Relaxed structures from a DFT study of Ni on Al's site at the top of the slip by [001] on (110) in RuAl (Pm-3m)

They can include metastable forms and reference structures, such as a clean host or a free molecule. Learned potentials proposed many of the starting structures, and made any amorphous part.

A guest at one site (Al59NiRu60, net moment 6.1 μB), relaxed in r2SCAN with the slip held:
120
Lattice="0 8.4377 0 -8.9495 0 0 -1.4916 0 21.4073" pbc="T T T"
Al -7.458 0 1.02
Al -4.476 0 1.018
Al -1.491 0 1.018
Ru -8.948 2.109 1.042
Ru -5.967 2.109 1.042
Ru -2.983 2.11 1.041
Al -7.458 4.219 1.021
Al -4.476 4.219 1.019
Al -1.49 4.219 1.02
Ru -8.948 6.328 1.042
Ru -5.967 6.328 1.042
Ru -2.983 6.328 1.041
Ru -8.95 0 3.123
Ru -5.966 0 3.123
Ru -2.983 0 3.12
Ru -8.95 4.219 3.128
Ru -5.965 4.219 3.128
Ru -2.982 4.219 3.124
Al -7.458 2.111 3.165
Al -4.476 2.11 3.161
Al -1.491 2.11 3.161
Al -7.458 6.327 3.165
Al -4.476 6.328 3.161
Al -1.491 6.328 3.161
Al -7.457 0 5.223
Al -4.469 0 5.226
Al -1.497 0 5.225
Al -7.456 4.219 5.227
Al -4.476 4.219 5.229
Al -1.491 4.219 5.229
Ru -8.951 2.103 5.279
Ru -5.965 2.102 5.279
Ru -2.984 2.11 5.269
Ru -8.951 6.335 5.279
Ru -5.965 6.336 5.279
Ru -2.984 6.328 5.269
Ru -2.982 0 7.345
Ru -8.947 4.219 7.34
Ru -5.967 4.219 7.341
Ru -2.983 4.219 7.337
Ru -8.927 0 7.355
Ru -5.991 0 7.356
Al -7.458 2.112 7.397
Al -4.471 2.108 7.387
Al -1.496 2.108 7.387
Al -7.458 6.325 7.397
Al -4.471 6.33 7.387
Al -1.496 6.33 7.387
Ni -7.459 0 9.338
Al -4.494 0 9.314
Al -1.471 0 9.316
Al -7.458 4.219 9.319
Al -4.472 4.219 9.304
Al -1.494 4.219 9.301
Ru -8.938 2.1 9.597
Ru -5.979 2.098 9.597
Ru -2.982 2.105 9.615
Ru -8.938 6.338 9.597
Ru -5.979 6.34 9.597
Ru -2.982 6.333 9.615
Ru -7.458 0 11.745
Ru -4.468 4.219 11.741
Ru -1.497 4.219 11.736
Ru -4.486 0 11.75
Ru -1.481 0 11.751
Ru -7.459 4.219 11.763
Al -8.952 2.117 12.047
Al -5.963 2.118 12.047
Al -8.952 6.321 12.047
Al -5.963 6.32 12.047
Al -2.983 2.108 12.055
Al -2.983 6.329 12.055
Al -8.953 0 13.976
Al -5.962 0 13.976
Al -2.983 0 13.973
Ru -7.458 2.103 14.018
Ru -4.476 2.109 14.022
Ru -1.491 2.109 14.022
Al -8.951 4.219 13.962
Al -5.965 4.219 13.962
Al -2.982 4.219 13.966
Ru -7.458 6.335 14.018
Ru -4.476 6.328 14.022
Ru -1.491 6.329 14.022
Ru -7.458 0 16.092
Ru -4.474 0 16.094
Ru -1.491 0 16.093
Al -8.95 2.11 16.132
Al -5.966 2.11 16.132
Al -2.983 2.11 16.132
Ru -7.457 4.219 16.085
Ru -4.475 4.219 16.088
Ru -1.492 4.219 16.088
Al -8.95 6.327 16.132
Al -5.966 6.328 16.132
Al -2.983 6.328 16.132
Al -8.948 0 18.203
Al -5.967 0 18.203
Al -2.983 0 18.204
Ru -7.458 2.111 18.237
Ru -4.475 2.11 18.239
Ru -1.492 2.109 18.239
Al -8.95 4.219 18.199
Al -5.966 4.219 18.199
Al -2.983 4.219 18.2
Ru -7.458 6.327 18.237
Ru -4.475 6.328 18.239
Ru -1.492 6.328 18.239
Ru -7.459 0 20.32
Ru -4.476 0 20.321
Ru -1.492 0 20.32
Al -8.949 2.109 20.343
Al -5.967 2.11 20.343
Al -2.982 2.11 20.344
Ru -7.459 4.219 20.319
Ru -4.475 4.219 20.32
Ru -1.491 4.219 20.32
Al -8.949 6.328 20.343
Al -5.967 6.328 20.343
Al -2.982 6.328 20.344

A guest at one site (Al59NiRu60, net moment 4.4 μB), relaxed in r2SCAN with the slip held:
120
Lattice="0 8.4377 0 -8.9495 0 0 -1.4916 0 21.4073" pbc="T T T"
Al -4.475 0.002 1.02
Al -1.491 0.001 1.021
Ru -8.947 2.109 1.043
Ru -5.968 2.109 1.043
Ru -2.983 2.109 1.039
Al -7.459 4.222 1.027
Al -4.475 4.217 1.02
Al -1.491 4.218 1.021
Ru -8.95 6.328 1.049
Ru -5.965 6.328 1.05
Ru -2.983 6.328 1.044
Al -7.459 8.435 1.027
Ru -8.953 0.006 3.132
Ru -5.962 0.006 3.131
Ru -2.983 -0.001 3.124
Ru -8.953 4.213 3.132
Ru -5.962 4.213 3.131
Ru -2.983 4.219 3.124
Al -7.46 2.109 3.167
Al -4.474 2.109 3.159
Al -1.491 2.109 3.16
Al -7.458 6.328 3.169
Al -4.478 6.328 3.165
Al -1.488 6.328 3.164
Al -4.474 0.007 5.228
Al -1.493 0.007 5.228
Al -7.458 4.236 5.22
Al -4.474 4.212 5.228
Al -1.493 4.212 5.228
Al -7.458 8.421 5.22
Ru -8.916 2.109 5.324
Ru -6.001 2.109 5.319
Ru -2.983 2.109 5.261
Ru -8.96 6.328 5.289
Ru -5.956 6.328 5.29
Ru -2.983 6.328 5.272
Ru -8.939 0.03 7.326
Ru -5.976 0.028 7.326
Ru -8.939 4.189 7.326
Ru -5.976 4.191 7.326
Ru -2.983 4.229 7.336
Ru -2.983 8.427 7.336
Ni -7.454 2.109 7.444
Al -4.466 2.109 7.386
Al -1.505 2.109 7.385
Al -7.459 6.328 7.388
Al -4.472 6.328 7.4
Al -1.494 6.328 7.399
Al -7.458 0.043 9.294
Al -7.458 4.176 9.294
Al -4.475 4.229 9.301
Al -1.489 4.23 9.3
Al -4.475 8.427 9.301
Al -1.489 8.426 9.3
Ru -8.992 2.109 9.588
Ru -5.926 2.109 9.595
Ru -2.982 2.109 9.611
Ru -8.928 6.328 9.606
Ru -5.991 6.328 9.607
Ru -2.981 6.328 9.61
Ru -4.476 0.004 11.744
Ru -1.491 0.005 11.742
Ru -7.456 4.236 11.741
Ru -4.476 4.214 11.744
Ru -1.491 4.214 11.742
Ru -7.456 8.421 11.741
Al -8.942 2.109 12.037
Al -5.974 2.109 12.042
Al -2.984 2.109 12.054
Al -8.958 6.328 12.054
Al -5.96 6.328 12.054
Al -2.983 6.328 12.053
Al -5.966 -0.001 13.968
Al -2.983 0.003 13.97
Ru -7.458 2.109 14.014
Ru -4.478 2.109 14.018
Ru -1.488 2.109 14.017
Al -8.949 4.22 13.966
Al -5.966 4.22 13.968
Al -2.983 4.216 13.97
Ru -7.459 6.328 14.022
Ru -4.474 6.328 14.023
Ru -1.495 6.328 14.025
Al -8.949 8.436 13.966
Ru -7.457 0 16.089
Ru -4.476 0 16.091
Ru -1.49 0.001 16.089
Al -8.949 2.109 16.13
Al -5.967 2.109 16.13
Al -2.984 2.109 16.129
Ru -7.457 4.219 16.089
Ru -4.476 4.219 16.091
Ru -1.49 4.218 16.089
Al -8.95 6.328 16.133
Al -5.967 6.328 16.134
Al -2.983 6.328 16.138
Al -8.949 0.001 18.2
Al -5.967 0.001 18.202
Al -2.982 0 18.2
Ru -7.457 2.109 18.238
Ru -4.474 2.109 18.239
Ru -1.491 2.109 18.236
Al -8.949 4.218 18.2
Al -5.967 4.218 18.202
Al -2.982 4.219 18.2
Ru -7.459 6.328 18.24
Ru -4.477 6.328 18.243
Ru -1.491 6.328 18.241
Ru -7.46 0 20.322
Ru -4.475 0 20.321
Ru -1.491 0 20.321
Al -8.95 2.109 20.344
Al -5.968 2.109 20.343
Al -2.98 2.109 20.343
Ru -7.46 4.219 20.322
Ru -4.475 4.219 20.321
Ru -1.491 4.219 20.321
Al -8.949 6.328 20.349
Al -5.969 6.328 20.348
Al -2.981 6.328 20.348

A guest at one site (Al59NiRu60, net moment 4.7 μB), relaxed in r2SCAN with the slip held:
120
Lattice="0 8.4377 0 -8.9495 0 0 -1.4916 0 21.4073" pbc="T T T"
Al -7.459 0 1.03
Al -4.47 0 1.012
Al -1.496 0 1.016
Ru -8.952 2.102 1.049
Ru -5.963 2.102 1.049
Ru -2.983 2.111 1.044
Al -7.46 4.219 1.027
Al -4.481 4.219 1.025
Al -1.485 4.219 1.024
Ru -8.952 6.336 1.049
Ru -5.963 6.336 1.049
Ru -2.983 6.327 1.044
Ru -2.986 0 3.118
Ru -8.956 4.219 3.141
Ru -5.962 4.219 3.138
Ru -2.981 4.219 3.123
Ru -8.929 0 3.161
Ru -5.983 0 3.154
Al -7.458 2.116 3.157
Al -4.478 2.108 3.163
Al -1.489 2.105 3.163
Al -7.458 6.322 3.157
Al -4.478 6.33 3.163
Al -1.489 6.333 3.163
Ni -7.454 0 5.218
Al -4.47 0 5.231
Al -1.498 0 5.229
Al -7.458 4.219 5.225
Al -4.469 4.219 5.224
Al -1.498 4.219 5.227
Ru -8.928 2.078 5.27
Ru -5.988 2.078 5.271
Ru -2.984 2.114 5.268
Ru -2.984 6.324 5.268
Ru -8.928 6.36 5.27
Ru -5.988 6.36 5.271
Ru -8.935 0 7.31
Ru -5.98 0 7.313
Ru -2.981 0 7.343
Ru -8.954 4.219 7.321
Ru -5.96 4.219 7.32
Ru -2.983 4.219 7.337
Al -7.46 2.112 7.393
Al -4.475 2.106 7.383
Al -1.492 2.108 7.382
Al -7.46 6.326 7.393
Al -4.475 6.331 7.383
Al -1.492 6.33 7.382
Al -7.459 0 9.298
Al -4.473 0 9.306
Al -1.491 0 9.305
Al -7.456 4.219 9.292
Al -4.477 4.219 9.302
Al -1.489 4.219 9.302
Ru -8.952 2.108 9.605
Ru -5.966 2.107 9.604
Ru -2.982 2.109 9.608
Ru -8.952 6.33 9.605
Ru -5.966 6.331 9.604
Ru -2.982 6.328 9.608
Ru -7.456 0 11.743
Ru -4.475 0 11.749
Ru -1.486 0 11.747
Ru -7.457 4.219 11.734
Ru -4.474 4.219 11.747
Ru -1.497 4.219 11.746
Al -8.95 2.111 12.052
Al -5.967 2.109 12.051
Al -2.984 2.108 12.053
Al -8.95 6.327 12.052
Al -5.967 6.328 12.051
Al -2.984 6.33 12.053
Al -8.948 0 13.975
Al -5.965 0 13.975
Al -2.983 0 13.975
Ru -7.458 2.11 14.021
Ru -4.476 2.11 14.021
Ru -1.492 2.109 14.022
Al -8.95 4.219 13.97
Al -5.965 4.219 13.972
Al -2.983 4.219 13.976
Ru -7.458 6.328 14.021
Ru -4.476 6.328 14.021
Ru -1.492 6.328 14.022
Ru -7.457 0 16.093
Ru -4.474 0 16.095
Ru -1.49 0 16.093
Al -8.95 2.11 16.134
Al -5.967 2.109 16.134
Al -2.983 2.11 16.134
Ru -7.459 4.219 16.091
Ru -4.476 4.219 16.095
Ru -1.491 4.219 16.093
Al -8.95 6.328 16.134
Al -5.967 6.328 16.134
Al -2.983 6.328 16.134
Al -8.949 0 18.205
Al -5.969 0 18.203
Al -2.98 0 18.202
Ru -7.458 2.11 18.241
Ru -4.475 2.109 18.242
Ru -1.492 2.109 18.24
Al -8.949 4.219 18.204
Al -5.968 4.219 18.205
Al -2.982 4.219 18.205
Ru -7.458 6.328 18.241
Ru -4.475 6.328 18.242
Ru -1.492 6.328 18.24
Ru -7.46 0 20.323
Ru -4.474 0 20.317
Ru -1.49 0 20.323
Al -5.967 2.109 20.347
Al -2.981 2.11 20.347
Ru -7.458 4.219 20.327
Ru -4.476 4.219 20.325
Ru -1.492 4.219 20.326
Al -5.967 6.329 20.347
Al -2.981 6.328 20.347
Al -8.95 2.111 20.351
Al -8.95 6.327 20.351

A guest at one site (Al59NiRu60, net moment 4.8 μB), relaxed in r2SCAN with the slip held:
120
Lattice="0 8.4377 0 -8.9495 0 0 -1.4916 0 21.4073" pbc="T T T"
Al -4.478 0.002 1.024
Al -1.489 0.003 1.025
Ru -2.984 2.109 1.031
Al -7.458 4.224 1.018
Al -4.478 4.217 1.024
Al -1.489 4.216 1.025
Ru -2.982 6.328 1.042
Al -7.458 8.433 1.018
Ru -8.934 2.109 1.071
Ru -5.981 2.109 1.07
Ru -8.955 6.328 1.062
Ru -5.961 6.328 1.06
Ru -8.929 0.032 3.124
Ru -5.985 0.033 3.124
Ru -8.929 4.186 3.124
Ru -5.985 4.186 3.124
Ru -2.984 4.224 3.122
Ru -2.984 8.433 3.122
Ni -7.459 2.109 3.154
Al -4.469 2.109 3.157
Al -1.498 2.109 3.156
Al -7.457 6.328 3.16
Al -4.469 6.328 3.16
Al -1.498 6.328 3.161
Al -4.476 0.004 5.224
Al -1.49 0.002 5.222
Ru -8.929 2.109 5.232
Ru -5.99 2.109 5.231
Al -7.457 4.228 5.229
Al -4.476 4.214 5.224
Al -1.49 4.217 5.222
Al -7.457 8.429 5.229
Ru -2.981 2.109 5.275
Ru -8.955 6.328 5.254
Ru -5.959 6.328 5.254
Ru -2.985 6.328 5.268
Ru -8.952 0.009 7.329
Ru -5.963 0.009 7.331
Ru -8.952 4.21 7.329
Ru -5.963 4.209 7.331
Ru -2.982 4.22 7.336
Ru -2.982 8.436 7.336
Al -7.459 2.109 7.377
Al -4.471 2.109 7.391
Al -1.497 2.109 7.393
Al -7.458 6.328 7.374
Al -4.481 6.328 7.383
Al -1.487 6.328 7.381
Al -7.458 -0.001 9.298
Al -4.475 -0.001 9.304
Al -1.49 -0.001 9.304
Al -7.458 4.219 9.298
Al -4.475 4.219 9.304
Al -1.49 4.22 9.304
Ru -8.95 2.109 9.609
Ru -5.971 2.109 9.611
Ru -2.984 2.109 9.615
Ru -8.944 6.328 9.604
Ru -5.971 6.328 9.605
Ru -2.982 6.328 9.612
Ru -4.475 0 11.748
Ru -1.491 0.001 11.748
Ru -7.457 4.22 11.744
Ru -4.475 4.219 11.748
Ru -1.491 4.218 11.748
Ru -7.457 8.437 11.744
Al -8.949 2.109 12.052
Al -5.966 2.109 12.054
Al -2.984 2.109 12.057
Al -8.951 6.328 12.052
Al -5.967 6.328 12.053
Al -2.983 6.328 12.056
Al -8.949 0 13.974
Al -5.967 0 13.974
Al -2.982 0 13.975
Ru -7.459 2.109 14.022
Ru -4.476 2.109 14.024
Ru -1.491 2.109 14.023
Al -8.949 4.219 13.974
Al -5.967 4.219 13.974
Al -2.982 4.219 13.975
Ru -7.459 6.328 14.024
Ru -4.476 6.328 14.025
Ru -1.492 6.328 14.024
Ru -7.458 0 16.095
Ru -4.475 -0.001 16.096
Ru -1.491 0 16.095
Al -8.95 2.109 16.135
Al -5.968 2.109 16.132
Al -2.981 2.109 16.132
Ru -7.458 4.219 16.095
Ru -4.475 4.22 16.096
Ru -1.491 4.219 16.095
Al -8.951 6.328 16.137
Al -5.969 6.328 16.138
Al -2.982 6.328 16.138
Al -8.95 0 18.21
Al -5.966 0 18.206
Al -2.982 0 18.207
Ru -7.458 2.109 18.238
Ru -4.474 2.109 18.235
Ru -1.492 2.109 18.239
Al -8.95 4.219 18.21
Al -5.966 4.219 18.206
Al -2.982 4.219 18.207
Ru -7.459 6.328 18.247
Ru -4.476 6.328 18.245
Ru -1.492 6.328 18.247
Ru -7.456 0.006 20.329
Ru -1.495 0.006 20.329
Al -8.949 2.109 20.349
Al -5.963 2.109 20.336
Al -2.986 2.109 20.337
Ru -7.456 4.212 20.329
Ru -4.475 4.222 20.325
Ru -1.495 4.213 20.329
Ru -4.475 8.435 20.325
Al -8.95 6.328 20.355
Al -5.972 6.328 20.352
Al -2.977 6.328 20.351

A guest at one site (Al59NiRu60, net moment 4.9 μB), relaxed in r2SCAN with the slip held:
120
Lattice="0 8.4377 0 -8.9495 0 0 -1.4916 0 21.4073" pbc="T T T"
Ni -7.457 0 1.024
Al -4.47 0 1.019
Al -1.498 0 1.017
Ru -8.93 2.077 1.043
Ru -5.985 2.077 1.04
Ru -2.983 2.114 1.04
Al -7.458 4.219 1.018
Al -4.468 4.219 1.018
Al -1.499 4.219 1.019
Ru -2.983 6.324 1.04
Ru -8.93 6.361 1.043
Ru -5.985 6.361 1.04
Ru -8.934 0 3.09
Ru -5.983 0 3.092
Ru -2.982 0 3.129
Ru -8.953 4.219 3.105
Ru -5.962 4.219 3.105
Ru -2.984 4.219 3.122
Al -7.458 2.115 3.161
Al -4.477 2.106 3.153
Al -1.49 2.108 3.153
Al -7.458 6.322 3.161
Al -4.477 6.331 3.153
Al -1.49 6.33 3.153
Al -7.458 0 5.219
Al -4.467 0 5.236
Al -1.497 0 5.235
Al -7.457 4.219 5.22
Al -4.481 4.219 5.222
Al -1.486 4.219 5.221
Ru -8.954 2.103 5.26
Ru -5.963 2.102 5.259
Ru -2.983 2.113 5.262
Ru -8.954 6.335 5.26
Ru -5.963 6.336 5.259
Ru -2.983 6.325 5.262
Ru -8.947 0 7.338
Ru -5.969 0 7.338
Ru -2.983 0 7.343
Ru -8.95 4.219 7.33
Ru -5.964 4.219 7.331
Ru -2.982 4.219 7.335
Al -7.458 2.111 7.377
Al -4.475 2.109 7.383
Al -1.493 2.108 7.384
Al -7.458 6.326 7.377
Al -4.475 6.329 7.383
Al -1.493 6.329 7.384
Al -7.458 0 9.306
Al -4.477 0 9.307
Al -1.489 0 9.306
Al -7.458 4.219 9.3
Al -4.476 4.219 9.303
Al -1.489 4.219 9.303
Ru -8.949 2.11 9.612
Ru -5.968 2.11 9.613
Ru -2.983 2.11 9.612
Ru -8.949 6.327 9.612
Ru -5.968 6.328 9.613
Ru -2.983 6.328 9.612
Ru -7.455 0 11.75
Ru -4.476 0 11.75
Ru -1.488 0 11.748
Ru -7.459 4.219 11.746
Ru -4.475 4.219 11.748
Ru -1.491 4.219 11.748
Al -8.95 2.109 12.056
Al -5.967 2.11 12.057
Al -2.984 2.109 12.056
Al -8.95 6.328 12.056
Al -5.967 6.327 12.057
Al -2.984 6.328 12.056
Al -8.949 0 13.975
Al -5.967 0 13.975
Al -2.98 0 13.973
Ru -7.459 2.109 14.026
Ru -4.476 2.11 14.026
Ru -1.492 2.109 14.025
Al -8.949 4.219 13.976
Al -5.967 4.219 13.976
Al -2.981 4.219 13.977
Ru -7.459 6.329 14.026
Ru -4.476 6.328 14.026
Ru -1.492 6.328 14.025
Ru -7.459 0 16.094
Ru -4.473 0 16.091
Ru -1.49 0 16.094
Al -8.951 2.112 16.142
Al -5.967 2.109 16.137
Al -2.982 2.11 16.137
Ru -7.457 4.219 16.098
Ru -4.475 4.219 16.097
Ru -1.493 4.219 16.098
Al -8.951 6.326 16.142
Al -5.967 6.329 16.137
Al -2.982 6.328 16.137
Al -8.95 0 18.21
Al -5.964 0 18.197
Al -2.985 0 18.199
Ru -7.455 2.103 18.248
Ru -4.475 2.111 18.244
Ru -1.495 2.102 18.248
Al -8.951 4.219 18.209
Al -5.972 4.219 18.209
Al -2.977 4.219 18.208
Ru -7.455 6.335 18.248
Ru -4.475 6.327 18.244
Ru -1.495 6.335 18.248
Ru -4.477 0 20.314
Al -8.949 2.116 20.343
Al -5.969 2.107 20.348
Al -2.98 2.105 20.348
Ru -7.454 4.219 20.336
Ru -4.475 4.219 20.321
Ru -1.499 4.219 20.337
Al -8.949 6.322 20.343
Al -5.969 6.33 20.348
Al -2.98 6.332 20.348
Ru -7.476 0 20.352
Ru -1.471 0 20.356
